Calculated properties

PBEsol gives a substitutional copper atom (Cu_C) in diamond (carbon) (charge -1, 2 unpaired electrons) (remark: rough, as its spin state depends on the k-points) a dNN(Cu–C) of 1.76 angstrom, a spring constant for stretching between copper and the closest carbon atom of 24.5 eV/Å², a distance from Cu to each of its 2nd to 4th closest C neighbours of 1.78 angstrom and a Cu–C stretching force constant for the 2nd to 4th nearest C atoms of 19.7 eV/Å².